crystal & space group & method & net magnetization [μB/atom] \\
\hline
LiSbS$_{2}$ & C2/c & DFT-HSE06 & 0.00 \\
AgPTe2 & R-3m & r2SCAN+rVV10 & 0.00 \\
MgGeTeO$_{6}$ & P312 & DFT-r2SCAN & 0.00 \\
BaY$_{2}$Si$_{2}$O$_{7}$F$_{2}$ & P$\bar{1}$ & r2SCAN+rVV10 & 0.00 \\